Computed values

| crystal | functional | density ρ [g cm⁻³] | energy above the lowest-energy combination of other phases [meV/atom] | cohesive energy [eV/atom] | experiment |
|---|---|---|---|---|---|
| rock-salt zinc sulfide | DFT-r2SCAN | 4.99 | 311 | 2.88 | ZnS (phase not stated): cohesive energy 145 kcal/mol (thermochemical cycle); ZnS (wurtzite, P63mc): density 4.0859 g/cm³ (298 K, X-ray diffraction) |